Simulation summary

LDA run on (100) PtCoAl surface (I4mm, #107), slab thickness = 4.1 Å (remark: doubtful: it includes the strain energy of another functional's geometry) finished: surface energy σ = 2.5 J m-2
r2SCAN run on (010) ordered PtSSe0.5Te0.5 surface (Cm, #8), slab thickness = 5.6 Å finished: vacuum work function = 5.4 eV
SevenNet-0+D3(BJ) (machine-learned potential) run on TiSnS4 (P3m1), Sb substituting for Sn, 1 in 4 finished: substitutional energy = 0.7 eV
LDA run on (001) CaGe surface (Cmcm, #63), slab thickness = 11.8 Å finished: surface energy σ = 0.9 J m-2
PET-OMat-S (machine-learned potential) run on MgZnSe2 (P4/mmm) finished: cell volume per atom = 20 Å3/atom
r2SCAN run on NbMoSe2Te2 (P-6m2, #187), neutral Te(Se) defect, 24-atom supercell finished: electronic density of states near the Fermi level (within about 0.4 eV) = 0.440 states/eV per atom
PBEsol run on Li2NbBiO6 (R-3, #148) finished: cell volume per atom = 11 Å3/atom
PBE run on scheelite-type PbWO4 (I41/a), (001) surface, 11.6 Å film finished: ionization potential (IP) = 7.3 eV
PBE+rVV10L run on TiS (P63/mmc), (10-10) surface, 5.6 Å film (remark: doubtful: it includes the strain energy of another functional's geometry) finished: surface energy σ = 1.2 J m-2
PBEsol run on Sc2Al3InN6 (C2/m) (remark: doubtful: the cell and its end members may not have kept one structure) finished: Sc5InN6–Al5InN6 mixing energy (C2/m endmembers as reference) = 138.3 meV per atom
PBE run on MnS2 (Pa-3), (001) surface, 5.4 Å film finished: net magnetization = 1.0 μ_B/atom
PBEsol run on Sn2SSe (Amm2), sheet, 2 layers (remark: doubtful) finished: ionization potential (IP) = 4.4 eV
LDA run on iron monoaluminide, film with its surfaces parallel to the (110) planes, around 8 angstroms thick, outermost aluminum swapped out for titanium finished: net magnetization = 0.3 μ_B/atom
PBE run on Li3LaCSe (Cm, #8) finished: a-axis lattice constant = 6.988 Å, cell length b = 4.035 Å, c lattice constant = 6.811 Å
LDA run on (100) orthorhombic zinc germanium nitride surface, slab thickness = 5.4 Å finished: surface energy σ = 1.8 J m-2
PBE+D3(BJ) run on (11-20) CaFCl surface (P6_3/mmc, #194), slab thickness = 5.9 Å finished: conduction band minimum below the vacuum level = 1.2 eV
PBE run on Ga2Al3Sb5 (R3m), neutral Sb-on-Ga antisite (site 1 of 2), 30-atom cell (remark: doubtful) finished: total magnetic moment per cell = 0.220 μ_B, largest atomic spin magnetic moment = 0.023 μ_B
r2SCAN run on H5As2PO10 (P-1, #2) (remark: doubtful) finished: hole eff. mass (directional harmonic avg.) = 6.596 m_0
PBEsol run on rutile (titanium dioxide), (100) face, slab thickness = 9.2 Å finished: conduction band minimum below the vacuum level = 5.3 eV; vs experiment: TiO2 (rutile, P42/mnm): electron affinity 4 eV (single crystal, vacuum-reduced n-type, derived using Au work function 4.9 eV, Au Schottky barrier height)
PBEsol run on GeSn2N4 (P2_1/m, #11) finished: cell volume per atom = 15 Å3/atom
r2SCAN run on WVS4, sheet finished: vacuum work function = 6.0 eV
MACE-MPA-0 (machine-learned potential) run on Ga2AlN3 (P3m1), (11-20) surface, 9.5 Å film finished: surface energy σ = 1.7 J m-2
PBE run on silicon ditelluride, neutral V(Si) defect in a sheet, 36-site supercell, μ_Te at the Te-rich limit (remark: doubtful) finished: formation energy E_f = 1.5 eV
LDA run on (100) ordered AlP0.8As0.2 surface (I-4, #82), slab thickness = 17.6 Å (remark: doubtful: it includes the strain energy of another functional's geometry) finished: surface energy σ = 1.7 J m-2